DFT results

crystal  symmetry  case  theory  volumetric strain [%]
Fe<sub>2</sub>Co<sub>2</sub>N  P4/mmm  at 2.5 GPa  PBE  -1.183
InTaSe<sub>4</sub>  P-6m2  at 2 GPa  r2SCAN+D3(BJ)  -5.051
HfSn<sub>3</sub>O<sub>8</sub>  P-4m2  at 16 GPa  PBE  -8.434
Mo<sub>5</sub>B<sub>2</sub>Si  I4/mcm  at 5 GPa  PBEsol  -1.664
Ba<sub>2</sub>LaTaO<sub>6</sub>  R-3  at 4 GPa  PBE  -3.048
ordered Mg<sub>0.25</sub>Zn<sub>0.75</sub>O  P3m1  at 9 GPa  PBEsol  -5.566
rhombohedral BiFeO3  R3c  at 2.5 GPa  PBE  -2.465
hexagonal BN  -  at 4.5 GPa  r2SCAN+rVV10  -7.751
Na<sub>3</sub>Ag<sub>2</sub>  P4/mmm  at 1 GPa  PBEsol  -5.111
Bi<sub>2</sub>SbS<sub>3</sub>  P-3m1  at 0.5 GPa  LDA  -0.771
Pb<sub>2</sub>ZrTiO<sub>6</sub>  P4/mmm  at 9 GPa  PBE  -4.888
LiScF4  R-3m  at 2.5 GPa  PBE  -3.732
ordered W<sub>0.5</sub>Mo<sub>0.5</sub>  R-3m  at 6 GPa  PBEsol  -2.093
ReSTe  R3m  at 3 GPa  PBE+D3(BJ)  -4.357
LiAgSn<sub>2</sub>  P-3m1  at 0.5 GPa  PBE  -1.828
KYS<sub>2</sub>  R-3m  at 3 GPa  PBE  -5.830
SrAl2PbO6  P4/mmm  at 4 GPa  PBEsol  -2.345
In2TeSe  R3m  at 2 GPa  r2SCAN+D3(BJ)  -6.416
In<sub>2</sub>Ga<sub>3</sub>PAs<sub>4</sub>  R3m  at 6 GPa  PBEsol  -7.470
InGa<sub>2</sub>BN<sub>4</sub>  P3m1  at 8 GPa  r²SCAN  -3.881
HfTaSnS<sub>6</sub>  P3m1  at 4 GPa  PBE+D3(BJ)  -7.764
MgCdZn2O4  P3m1  at 8 GPa  LDA  -5.070
SnCdO<sub>2</sub>  P4mm  at 3 GPa  PBE+D3(BJ)  -7.882
SnZnO<sub>2</sub>  P4mm  at 4 GPa  r2SCAN+D3(BJ)  -9.569